When a Zn atom (bonded to 5 O; 3.93 Å from the defect) at interstitial H (charge +1; as a hydroxyl; nearest metals Zn at 2.5 Å, Ga at 2.5 Å, Ga at 2.6 Å, Zn at 2.6 Å and Ga at 2.7 Å) in amorphous InGaZnO_x (In/Ga/Zn molar ratio 1/4/1) is calculated with r2SCAN (remark: not checked against measurements; a learned potential made the glass; without the cell's charged background, about 0.2 eV higher per unit of positive charge; with the core hole its sign may differ), the initial-state Zn 1s binding energy relative to the average for zinc in the defect-free film is 0.37 eV and the ΔEB(Zn 1s, initial state) with respect to the same site in the defect-free cell is 0.07 eV.
When a Ga dangling bond (backed by two As and one O) (charge +1; 1.1 Å into the GaAs from the interface; nearest its centre are Ga at 0.0 Å, O at 1.9 Å and As at 2.3 Å) in a stack of Al2O3 on Ga-terminated GaAs(001) is calculated with PBEsol on HSE06 geometries (remark: atoms' shifts narrowly missed their lab check; one small model of the interface), the initial-state Ga 2p binding energy shift due to the defect, for a single atom 4.0 Å from the defect centre is 0.22 eV, the initial-state O 1s binding energy shift due to the defect, for a single atom 4.0 Å from the defect centre is 0.37 eV, the initial-state As 3d binding energy shift due to the defect, for a single atom 4.1 Å from the defect centre is 0.22 eV, the initial-state O 1s binding energy shift due to the defect, for a single atom 4.1 Å from the defect centre is 0.35 eV and the initial-state Ga 2p binding energy shift due to the defect, for a single atom 4.1 Å from the defect centre is 0.27 eV.